Formula, Symmetry, Case, Method, Result, observed
MgZnO2, P3m1, +0.5% biaxial strain in the (0001) plane, GW (G0W0 from PBE), calculated electronic band gap 3.08 eV, "Mg0.5Zn0.5O (alloy): band gap = 4.5 eV (film, metastable solid solution)"
bismuth antimonate, No. 88, -, GGA-PBE, calculated lowest direct band-gap energy E_dir 2.260 eV, -
MgCdS₂, No. 156, [11̄00] axis strained uniaxially by +1%, HSE06@PBE, calculated lowest direct band-gap energy E_dir 2.803 eV, -
tetragonal zirconium(IV) oxide, -, P = 3 GPa, LDA, calculated lowest direct band-gap energy E_dir 4.099 eV, "ZrO2 (tetragonal, P42/nmc): smallest direct gap = 5.87 eV (film, nanostructure, 5 nm layers in Al2O3 nanolaminate, Al2O3 absorption subtracted, optical transmission and reflection)"